Q: What does HISS give for Ru on Ga's site in wurtzite GaN in P63mc (net spin 0 μB at charge +1 and 1 μB at charge 0) (remark: such values missed their lab check)?
A: The lattice relaxation energy in charge state +1, starting from the relaxed structure of charge state 0 is 0.74 eV, the electron–phonon coupling strength (Huang–Rhys factor) in charge state +1, from the geometry of charge state 0 is 14, the effective vibrational energy ħΩ of the charge +1 state along the +1/0 configuration coordinate is 49 meV, the lattice relaxation energy in charge state 0, starting from the relaxed structure of charge state +1 is 0.75 eV, the electron–phonon coupling strength (Huang–Rhys factor) in charge state 0, from the geometry of charge state +1 is 14 and the effective vibrational energy ħΩ of the charge 0 state along the +1/0 configuration coordinate is 47 meV.

Task: estimate the r²SCAN result for the P–H complex (P_Si–H_i) in 4H-SiC (on the hexagonal site of Si, net spin 0 μB at charge +2 and 1 μB at charge +1, in a metastable form at charge +2) (remark: one charge is never the lowest (negative U); the pair isn't bound at some charges; such values missed their lab check).
Answer: lattice relaxation energy in charge state +2, starting from the relaxed structure of charge state +1 1.22 eV

Q: What does DD-r2SCAN give for interstitial Fe in alpha-quartz SiO2 in P3221 (net spin 3 μB at charge +1 and 4 μB at charge 0, in a metastable form at charge +1) (remark: such values missed their lab check)?
A: The lattice relaxation energy in charge state +1, starting from the relaxed structure of charge state 0 is 3.83 eV.

Task: estimate the HSE result for Rh in an interstitial position in alpha-Al2O3 (net spin 0 μB at charge +3 and 1 μB at charge +2, in a metastable form at charge +2) (remark: such values missed their lab check).
Answer: lattice relaxation energy in charge state +3, starting from the relaxed structure of charge state +2 1.56 eV, electron–phonon coupling strength (Huang–Rhys factor) in charge state +3, from the geometry of charge state +2 20, effective vibrational energy ħΩ of the charge +3 state along the +3/+2 configuration coordinate 70 meV, lattice relaxation energy in charge state +2, starting from the relaxed structure of charge state +3 1.63 eV, electron–phonon coupling strength (Huang–Rhys factor) in charge state +2, from the geometry of charge state +3 23 and effective vibrational energy ħΩ of the charge +2 state along the +3/+2 configuration coordinate 66 meV